DFT results

* CrB-type calcium monosilicide in Cmcm, #63: PET-OMat-S (machine-learned potential) lowest q = 0 optical phonon frequency ν_opt (minus sign if imaginary) 148.5 cm^-1
* AlBNSb in P-6m2, #187: PBE+D3(BJ) lowest q = 0 optical phonon frequency ν_opt (minus sign if imaginary) -270.2 cm^-1
* ordered Si0.5Ge0.5 in P3m1, #156: MACE-MPA-0 (machine-learned potential) lowest q = 0 optical phonon frequency ν_opt (minus sign if imaginary) 63.07 cm^-1
* CdZnSeTe in R3m, #160: MACE-MPA-0 (machine-learned potential) lowest q = 0 optical phonon frequency ν_opt (minus sign if imaginary) 40.11 cm^-1
* ordered Sn0.75Si0.25 in P3m1, #156: PBEsol lowest q = 0 optical phonon frequency ν_opt (minus sign if imaginary) 34.52 cm^-1
* TiSi (titanium monosilicide) in Cmmm, #65: PET-OMAD-S (machine-learned potential) lowest q = 0 optical phonon frequency ν_opt (minus sign if imaginary) 183.0 cm^-1
* ZrN in P63/mmc, -1.6% biaxial strain in the (0001) plane: PET-OMAD-S (machine-learned potential) lowest q = 0 optical phonon frequency ν_opt (minus sign if imaginary) 181.3 cm^-1
* HfMoTi2O8 in Cmm2, #35: PET-OMat-S (machine-learned potential) lowest q = 0 optical phonon frequency ν_opt (minus sign if imaginary) -285.6 cm^-1
* CoSe (cobalt monoselenide) in P63/mmc, #194, at 1.5 GPa: PET-OMat-S (machine-learned potential) lowest q = 0 optical phonon frequency ν_opt (minus sign if imaginary) 88.59 cm^-1
* Mn2PtNi in P4/mmm, #123: RPBE (remark: not the ground state; doubtful: it relaxed to a cell whose proportions differ from the given one's by over 8%) lowest q = 0 optical phonon frequency ν_opt (minus sign if imaginary) 131.4 cm^-1
* tetragonal lead titanium oxide, -1.5% uniaxial strain along [100]: PBE lowest q = 0 optical phonon frequency ν_opt (minus sign if imaginary) 93.29 cm^-1
* LiCaBi in F-43m, #216: PBEsol lowest q = 0 optical phonon frequency ν_opt (minus sign if imaginary) 169.1 cm^-1
* beta-quartz silicon dioxide, +1.6% biaxial strain in the (0001) plane: PET-MAD-S 1.6 (machine-learned potential) lowest q = 0 optical phonon frequency ν_opt (minus sign if imaginary) -53.20 cm^-1
* zinc-blende ZnS in F-43m, -2.4% biaxial strain in the (001) plane: LDA lowest q = 0 optical phonon frequency ν_opt (minus sign if imaginary) 301.9 cm^-1
* TaMoN2 in P3m1, #156: SevenNet-l3i5 (machine-learned potential) lowest q = 0 optical phonon frequency ν_opt (minus sign if imaginary) 70.53 cm^-1
* indium(III) antimonide-I, +2% biaxial strain in the (111) plane, other dimensions held: PET-OMat-S (machine-learned potential) lowest q = 0 optical phonon frequency ν_opt (minus sign if imaginary) 152.3 cm^-1
* ordered HfS0.5Se1.5 in P3m1, #156, +2% biaxial strain in the (0001) plane: MACE-MPA-0+D3(BJ) (machine-learned potential) lowest q = 0 optical phonon frequency ν_opt (minus sign if imaginary) 21.74 cm^-1
* CuPt-ordered In2PAs in R3m, +2% biaxial strain in the (0001) plane: PBEsol lowest q = 0 optical phonon frequency ν_opt (minus sign if imaginary) 46.72 cm^-1
* wurtzite gallium(III) antimonide in P63mc, #186, +1% biaxial strain in the (0001) plane, other dimensions held: PBEsol lowest q = 0 optical phonon frequency ν_opt (minus sign if imaginary) 38.69 cm^-1
* PtAl2 (platinum dialuminide) in P4/mmm, #123: r2SCAN lowest q = 0 optical phonon frequency ν_opt (minus sign if imaginary) 144.0 cm^-1
* MnCoNiPb in F-43m, #216: SevenNet-l3i5 (machine-learned potential) lowest q = 0 optical phonon frequency ν_opt (minus sign if imaginary) 120.6 cm^-1
* InGaAlP3 in P3m1: PBEsol lowest q = 0 optical phonon frequency ν_opt (minus sign if imaginary) 58.76 cm^-1
* hcp elemental silver, +2.4% biaxial strain in the (10-10) plane: PET-OMat-S (machine-learned potential) lowest q = 0 optical phonon frequency ν_opt (minus sign if imaginary) 48.80 cm^-1
* Zr5CN4 in R-3m, #166: PET-MAD-S 1.6 (machine-learned potential) lowest q = 0 optical phonon frequency ν_opt (minus sign if imaginary) 101.6 cm^-1